Simulation summary

Within vdW-DF-cx, In2PdRh [Fm-3m] (remark: doubtful: it includes the strain energy of another functional's geometry) is found to have an energy relative to the P4/mmm (form 1) structure of 3.66 meV/atom.